Computed values

With r²SCAN, we obtain for La5AuSn3 (P63/mcm) an electronic density of states at the Fermi level N(EF) of 0.62 per eV per atom.

Calculations on NbVPd2 (P4/mmm) with r²SCAN yield an electronic density of states at the Fermi level N(EF) of 0.73 per eV per atom.

With r2SCAN+rVV10, we obtain for Si2Se (Cmcm) an electronic density of states at the Fermi level N(EF) of 0.013 per eV per atom.

Calculations on ZrTaNi6 (P-6m2) with r²SCAN yield an electronic density of states at the Fermi level N(EF) of 0.41 per eV per atom.

With r²SCAN, we obtain for ScCo3Zn9 (C2/m) an electronic density of states at the Fermi level N(EF) of 0.45 per eV per atom.

With r²SCAN, we obtain for Ba2AgAu3Al4 (P-4m2) an electronic density of states at the Fermi level N(EF) of 0.58 per eV per atom.

Calculations on Zr6Pt7Al16 (Fm-3m) with r²SCAN yield an electronic density of states at the Fermi level N(EF) of 0.33 per eV per atom.

With r²SCAN, we obtain for Sr6Pd2O (P21/c) an electronic density of states at the Fermi level N(EF) of 0.32 per eV per atom.

With r²SCAN, we obtain for La2Ni4SnGe3 (P-4m2) an electronic density of states at the Fermi level N(EF) of 0.65 per eV per atom.

With r²SCAN, we obtain for Cs2NaCdF6 (Fm-3m) an electronic density of states at the Fermi level N(EF) of 0.64 per eV per atom.

Calculations on YMg2Ga2 (I4/mmm) with r²SCAN yield an electronic density of states at the Fermi level N(EF) of 0.31 per eV per atom.

With r²SCAN, we obtain for ScFeGe (Pnma) an electronic density of states at the Fermi level N(EF) of 0.63 per eV per atom.